At the r2SCAN+D3(BJ)-ATM level, TiIr₅ (space group Cmmm) shows a density of states within about 0.4 eV of the Fermi energy of 0.766 states/eV per atom.
According to HSE06, a Pd_Co center in Sc₂RuCo (space group P4/mmm) (1 out of 8) has a density of states within about 0.4 eV of the Fermi energy of 0.359 states/eV per atom.